DFT results

compound, symmetry, theory, result
Rh2Pd3Pt2, P-1, r2SCAN with spin–orbit coupling, orbital contribution to the Rh magnetic moment with spins oriented along [1 0.06 0.45] 0.079 Bohr magnetons; orbital contribution to the Pt magnetic moment with spins oriented along [1 0.06 0.45] 0.136 Bohr magnetons; orbital contribution to the Rh magnetic moment with spins oriented along [0.32 1 −0.38] 0.086 Bohr magnetons; orbital contribution to the Pt magnetic moment with spins oriented along [0.32 1 −0.38] 0.145 Bohr magnetons
Ca2NiRh2, Immm, r2SCAN with spin–orbit coupling, Rh orbital moment for magnetization along [3 0 −4] 0.033 Bohr magnetons; orbital contribution to the Rh magnetic moment with spins oriented along [1 0 0.17] 0.043 Bohr magnetons
sodium magnesium manganese oxide (Na₂MgMnO₄), P2/m, r2SCAN with spin–orbit coupling, orbital contribution to the Mn magnetic moment with spins oriented along [0.51 0 1] -0.014 Bohr magnetons; orbital moment μL of Mn for b-axis magnetisation -0.011 Bohr magnetons
intermetallic MnCoRuGa, F-43m, r2SCAN with spin–orbit coupling, Mn orbital moment for magnetization along [1 −1 1] 0.022 Bohr magnetons; Ga orbital moment for magnetization along [1 −1 1] -0.002 Bohr magnetons; Mn orbital moment for magnetization along [110] 0.023 Bohr magnetons; Ga orbital moment for magnetization along [110] -0.001 Bohr magnetons
monoclinic KGdW, -, r2SCAN with spin–orbit coupling, orbital contribution to the Gd magnetic moment with spins oriented along [0.89 0 1] 0.015 Bohr magnetons; orbital moment μL of Gd for b-axis magnetisation 0.013 Bohr magnetons
Ni3Pt, Cmmm, r2SCAN with spin–orbit coupling, orbital magnetic moment of platinum with spins along the a axis 0.099 Bohr magnetons
intermetallic WCoNi, Imm2, r2SCAN with spin–orbit coupling, orbital contribution to the W magnetic moment with spins oriented along [−0.71 1 0] -0.010 Bohr magnetons; orbital contribution to the Co magnetic moment with spins oriented along [−0.71 1 0] 0.070 Bohr magnetons; orbital contribution to the Ni magnetic moment with spins oriented along [−0.71 1 0] 0.034 Bohr magnetons
Ti3Pd3Pt2, Pmmm, r2SCAN with spin–orbit coupling, orbital moment μL of Pt for b-axis magnetisation -0.010 Bohr magnetons
intermetallic Mg₂RhPt₉, P4/mmm, r2SCAN with spin–orbit coupling, orbital contribution to the Rh magnetic moment with spins oriented along the c axis 0.005 Bohr magnetons; orbital magnetic moment of rhodium with spins along the a axis 0.039 Bohr magnetons
sodium bismuth manganese sulfide (Na₄Bi₃MnS₈), R-3m, r2SCAN with spin–orbit coupling, orbital contribution to the Mn magnetic moment with spins oriented along the c axis 0.004 Bohr magnetons; orbital magnetic moment of manganese with spins along the a axis 0.004 Bohr magnetons
Co2Al3, I4/mmm, r2SCAN with spin–orbit coupling, orbital magnetic moment of cobalt with spins along the a axis 0.024 Bohr magnetons
CrRh5Pd2, I4/mmm, r2SCAN with spin–orbit coupling, orbital contribution to the Cr magnetic moment with spins oriented along the c axis 0.016 Bohr magnetons; orbital contribution to the Pd magnetic moment with spins oriented along the c axis 0.022 Bohr magnetons; Cr orbital moment for magnetization along [110] 0.017 Bohr magnetons; Pd orbital moment for magnetization along [110] 0.020 Bohr magnetons